Simulation summary

Calculations on the gas-phase ligand exchange Ir(Me-amd)(CO)2 + SiH2Cl2 → IrCl(CO)2 + SiH2ClN(C(CH3)(NCH3))(CH3) (Me-amd: N,N'-dimethylacetamidinate) with PW6B95-D3(BJ)//ωB97X-D3(BJ) (remark: not checked against measurements; the saddle lies below the separated products) yield a ΔH‡ (298 K, singlet path, vs. separated reactants) of 41.7 kJ/mol.